Compound & System & Functional & Remark & IP [eV] \\
\hline
Pt3Se4Te2 & sheet & vdW-DF2 & doubtful & 5.28 \\